Computed values

* hexagonal Ti4CdSiC2 [P-6m2]: HSE06 computed band gap 0.0 eV
* orthorhombic Ga2GeO5 [Pnnm], at 5 GPa: optPBE-vdW computed band gap 2.7 eV
* V7Ru [I4/mmm], -3% uniaxial strain along [001]: PBEsol+DMFT computed band gap 0.0 eV
* monoclinic Na2YLaTe4 [P2/m]: r²SCAN-L computed band gap 1.6 eV
* rhombohedral LaSn2BiO6 [R-3], in the LaSn2TaO6 lattice: PBE0@PBE computed band gap 3.1 eV
* rhombohedral Ta7V [R-3m]: PBEsol computed band gap 0.0 eV
* rhombohedral In6WO12 [R-3]: GW (G₀W₀@HSE06) computed band gap 3.8 eV
* orthorhombic Ba3Ge2Si2 [Immm], at 1.5 GPa: r2SCAN computed band gap 0.0 eV